Simulation summary

etch reaction of GeH(GeH3)2-GeH3 with N(CH3)4⁺/OH⁻ (germanium cluster model, Ge-Ge bond breaking, aqueous), adduct-free direct pathway, 1 M etchant as a preformed complex, 3 added explicit waters | ωB97M-V/SMD//B3LYP-D4 (remark: this method missed its lab check; no saddle was found, so a constrained structure stands in for it) | electronic energy of the first transition state relative to the separated reactants (Ge-O forms and Ge-Ge breaks) 23.2 kJ/mol
the aqueous cleavage of the Ge-Ge bond of GeH(GeH3)2-GeH3 (a cluster model of germanium) by HF with H3O⁺, 3 further explicit waters, etchant at 1 mol/L, its parts already together, dissociative path | ωB97M-V/SMD//B3LYP-D4 (remark: this method missed its lab check) | electronic energy of the first transition state relative to the separated reactants (Ge-Ge breaks and 2 H transfers) 125.1 kJ/mol | electronic energy of the intermediate relative to the separated reactants (with the bond broken and nothing in its place) 71.7 kJ/mol | electronic energy of the product complex relative to the isolated reactants -22.9 kJ mol⁻¹
reaction of HF with Y(OH)F(H2O)–OY(OH)2(H2O) (model compound for Y2O3) that cleaves the Y–O linkage in aqueous solution, explicit solvation by 3 further H2O, 1 mol dm⁻³ etchant, mechanism in which the metal first coordinates the new ligand | ωB97M-V/SMD//B3LYP-D4 (remark: this method missed its lab check; includes the metal's uptake of water; the metal may hold too few waters; forms with a further bridge, which can be much lower, were left out) | electronic energy of TS1 (Y–F bond formation) relative to the isolated reactants -166.1 kJ mol⁻¹ | electronic energy of the intermediate (bond intact, new non-water ligand on the metal) relative to separated reactants -208.4 kJ mol⁻¹ | ΔE(TS2, Y–O cleavage) relative to separated reactants -159.9 kJ mol⁻¹
aqueous Si-N acid hydrolysis of Si(NHSiH3)(OH)2-NHSiH3 (SiN cluster model) with H3O⁺, 3 extra explicit H2O, [etchant] = 1 M, associative pathway | ωB97M-V/SMD//B3LYP-D4 (remark: this method missed its lab check) | electronic energy of TS1 (Si–O bond formation) relative to the isolated reactants -35.9 kJ mol⁻¹ | third-intermediate (adduct) electronic energy relative to the reactants at infinite separation -48.2 kJ mol⁻¹